Simulation summary

compound, symmetry, case, functional, remark, result
BST50, P4mm, "Hf atom occupying a Ti lattice site (HfTi) (6-fold site), 1 in every 6 substituted", RPBE, doubtful: it includes the strain energy of another functional's geometry, substitution energy -1.28 eV
TiSi2TaC4, P3m1, -, PET-OMat-S (machine-learned potential), -, formation energy -0.09 eV per atom
Nb3WTe6S2, -, 2D sheet, r2SCAN, -, density of states within about 0.4 eV of the Fermi level 0.478 states/eV per atom; energy of mixing from W2Te3S and Nb2Te3S as such sheets -4.833 meV/atom
Ga3AlP3Sb, Pmm2, -, PBEsol, doubtful, electron effective mass 0.20 electron masses
RuCoGeSi(100) slab, P21, thickness t = 9.2 Å, r2SCAN, doubtful: it includes the strain energy of another functional's geometry, surface energy 2.20 J/m²
Al2InGaTe4, I222, -, AM05, doubtful: the cell and its end members may not have kept one structure, energy of mixing from In3GaTe4 and Al3GaTe4 in the I-42m structure -44.14 meV/atom
Ni2GeSi(010) slab, P21/m, thickness t = 6.8 Å, PBE, -, density of states within about 0.2 eV of the Fermi level 0.443 states/eV per atom
RuIr, P4/mmm, -, PET-OMAD-S (machine-learned potential), -, shear modulus (Hill average) 255.0 GPa; Young's modulus (Hill average) 613.8 GPa; energy of mixing from Ir and Ru in the Fm-3m structure -62.77 meV/atom; Poisson's ratio (Hill average) 0.203; longitudinal speed of sound in a polycrystal 6.206 km/s; transverse speed of sound in a polycrystal 3.787 km/s
D03 TaW3, -, "neutral W vacancy (VW) (next to 4 Ta and 4 W), 32-atom host supercell, Ta-rich regime", PBEsol, -, formation energy 3.79 eV
AgAl3(110) slab, P2/c, thickness t = 14.3 Å, EAM (force field), -, surface energy 1.12 J/m²
ZnSiN2, R3m, "Ge substituting for Si, 1 in 7", optB88-vdW, doubtful: it includes the strain energy of another functional's geometry, substitution energy 2.02 eV
Li3TlTeSe2, P4/mmm, -, PET-MAD-S 1.6 (machine-learned potential), -, elastic Debye temperature 219.1 K